Within rev-vdW-DF2, an AbA-BcB-stacked parallel H-MoTe2 bilayer (bottom-up stacking notation, uppercase anions, clamped-ion calculation in an external out-of-plane field D/ε0 (up is positive), top-minus-bottom vacuum potential difference with the external ramp removed) (remark: not checked against measurements) is found to have an electrostatic potential step at 2 V/nm of 2499.1 mV.
a 3-layer stack of InSe in AbbA CaaC AbbA stacking (bottom-up stacking notation, uppercase anions, clamped-ion calculation in an external out-of-plane field D/ε0 (up is positive), top-minus-bottom vacuum potential difference with the external ramp removed) was studied in LDA (remark: not checked against measurements), where its electrostatic potential step at 2 V/nm equals 4382.9 mV.
a 60°-aligned MoS2 (bottom)/WS2 (top) heterobilayer with stacking order AbA-CbC (sites lettered from the bottom, anions in capitals, strained to a common lattice, in an applied vertical field D/ε0, positive upward, atoms held fixed, steps are vacuum above minus below, without the applied field's own drop) was studied in r²SCAN+rVV10 (remark: not checked against measurements), where its electrostatic potential step at 2 V/nm equals 2070.2 mV.